## Mg3RhAg (Cmcm), neutral Mg vacancy (next to 2 Ag, 9 Mg and 3 Rh), 30-atom cell
SCAN+rVV10 results
average DOS within approximately ±0.4 eV of the Fermi level: 0.393 states/eV per atom

## KZn4P3 (#166), substitutional mercury on the zinc site (4-fold site), 1-in-16 replacement
r2SCAN results
substitution energy: 1.0 eV

## 5H-CaAlSi (#187), substitutional germanium on the silicon site (site 3 of 3), 1-in-20 replacement
LDA results
average DOS within approximately ±0.4 eV of the Fermi level: 0.347 states/eV per atom

## ordered In0.5Ga0.5S0.5Se0.5 (#31)
PBEsol results
orientationally averaged effective hole mass (harmonic average): 0.433 m_0
G_H: 23.18 GPa
VRH-averaged elastic modulus E: 56.13 GPa
VRH Poisson's ratio: 0.211
speed of sound (longitudinal, polycrystalline): 3.422 km/s

## Mn2CoO6 (#162), nanosheet, layer count 2
HSE03 results
remark: doubtful
electron affinity: 6.9 eV

## FePd2Au (#123)
PBEsol results
stiffness matrix element C12: 120.2 GPa
stiffness matrix element C13: 163.1 GPa
stiffness matrix element C33: 240.8 GPa
stiffness matrix element C44: 81.23 GPa
highest spin magnetic moment among all atomic sites: 3.075 Bohr magnetons
VRH Poisson's ratio: 0.355

## BeCdO2 (I-42d), (110) surface, 8.2 Å film
HSE06 results
surface formation energy: 0.9 J m⁻²

## FrAgSnF6 (#149)
r2SCAN+SOC results
effective mass of electrons: 0.60 m_0

## Li2AuSn2 (001) (#141), 4.9 Å thick
BEEF-vdW results
remark: doubtful
average DOS within approximately ±0.2 eV of the Fermi level: 0.676 states/eV per atom

## β-UCdO4
PBEsol results
computed electronic band gap: 2.0 eV

## fergusonite LaNbO4 (110) (#15), 9.8 Å thick
r2SCAN results
VBM depth below vacuum: 5.3 eV

## LaMnAl11 (P-1), Ni substituting for Al (next to 10 Al), 1 in 22
HSE06 results
average DOS within approximately ±0.4 eV of the Fermi level: 0.332 states/eV per atom

## Sn3S4Se2 (R3), sheet, 2 layers
r2SCAN+D3(BJ) results
effective mass of electrons: 0.36 m_0

## MoCo5 (10-10) (#189), 15.1 Å thick
PBEsol results
net spin moment: 0.7 μ_B/atom

## In2Al5P3As4 (#160), substitutional tin on the phosphorus site (next to 4 Al), 1-in-9 replacement
HSE12 results
computed widest gap in the density of states around E_F: 1.192 eV
computed E_gap (HOMO-LUMO): 0.439 eV
total spin magnetic moment of the cell: 1 Bohr magnetons
highest spin magnetic moment among all atomic sites: 0.178 Bohr magnetons

## Y2PdGa (#11), substitutional copper on the palladium site, 1-in-8 replacement
r2SCAN+SOC results
average DOS within approximately ±0.4 eV of the Fermi level: 0.624 states/eV per atom